DFT results

added fluorine atom in amorphous Ti$_{35}$Al$_{15}$N$_{50}$, in one cell, at the most stable site, with nearby atoms Al 1.84, Ti 2.15, Ti 2.35, Ti 2.47 Å away, without zero-point energy | PBEsol on rescaled r2SCAN geometries (remark: not checked against measurements; a learned potential made the glass) | energy of solution per solute atom at the most favorable site with respect to gas-phase F$_{2}$ -4.66 eV
Σ9 (552)/(-1-12)[1-10] asymmetric tilt grain boundary in bcc W | r2SCAN meta-GGA (remark: this method missed its lab check) | grain boundary energy (γ$_{gb}$) 2.832 J m⁻² | excess volume per unit area 0.34 Å
elementary step AlH$_{2}$(acac)* → AlH$_{2}$* + acac* over the Ir(111) slab, acac: acetylacetonate | r2SCAN+rVV10//rev-vdW-DF2 (remark: this method puts whole depositions too far uphill; a bond is so stretched that an adsorbate may be little more than its pieces) | surface reaction energy ΔE, each adsorbate in its own cell 1.47 eV
overlayer of Al$_{2}$O$_{3}$ on (001)-oriented InP terminated by indium atoms, O atom (bonded to 1 Al at 1.77 Å and 2 In at 2.07 to 2.10 Å; 0.3 Å into the InP from the interface) in a stack | HSE06 ΔSCF (remark: atoms' shifts narrowly missed their lab check; one small model of the interface; includes this model's interface dipole) | O 1s core-level shift with respect to the mean binding energy in the a-Al$_{2}$O$_{3}$ interior -1.27 eV
wurtzite CoO(0001) with 5.7 bridging OH per nm² (a model of cobalt's native oxide), reaction [C5H7O2]* + HfCl4 → Cl* + [C5H7O2]HfCl3* at a full inhibitor layer of acetylacetone (enol) (bound by Hacac + OH* → C5H7O2* + H2O; 2.8 per nm²), 1.40 nm² cell, gas at 10 Pa | transition-state theory on optB88-vdW//r2SCAN+rVV10 (remark: not checked against measurements; from a constrained structure, not a true saddle; this method nearly closes the oxide's gap; with estimated vibrations) | Arrhenius activation energy of the reaction from the adsorbed state at 250 °C 0.73 eV | log10 of the first-order rate constant for reaction of the adsorbed species, in s⁻¹, at 250 °C 6.1 | log10 of the reaction probability at 250 °C 0.0
transition state in the aqueous oxidation of the Ge-Ge bond of Ge(GeH3)(SiH3)(OH)-GeH3 (a cluster model of SiGe) by HO2⁻, 3 further explicit waters, etchant at 1 mol/L, one-step oxidation; at this point: 2 Ge-O bonds form, Ge-Ge breaks, O-O breaks and H transfer | ωB97M-V/SMD//B3LYP-D4 | Wiberg bond index of the Ge–Ge bond to the leaving group 0.61 | intrinsic atomic orbital partial charge on the central germanium atom 0.61 e | partial charge on the leaving germanium from intrinsic atomic orbital analysis 0.15 e | Ge-O Wiberg bond order (forming bond) 0.57
the gas-phase dissociative electron attachment e⁻ + BCl2(AsH3) → BCl2⁻ + AsH3 | PBE0-D3(BJ)//ωB97X-D3(BJ) (remark: not checked against measurements) | 0 K thermochemical threshold energy -0.60 eV
clean (11$\bar{2}$0) surface of GaN, reaction Mg(C5H5)2(g) → MgC5H5* + C5H5* (dissociative adsorption; MgC5H5 goes to the Ga atom and C5H5 to the N atom) at two top atoms that surface each other across a trough (bare Ga and bare N), A = 1.14 nm² per surface cell | rev-vdW-DF2//r2SCAN+rVV10 (remark: r2SCAN+rVV10 missed its lab check on barriers; a higher saddle may lie on the way; a lower path may exist; crowded by its periodic images; one fragment hasn't reached its own site; the saddle covers only a later part of the step) | activation barrier relative to the adsorbed state 2.64 eV | E$_{TS}$ − E(separated reactants) 1.03 eV | reverse barrier 1.53 eV | overall reaction barrier, maximum energy rise from any state to a subsequent state 2.64 eV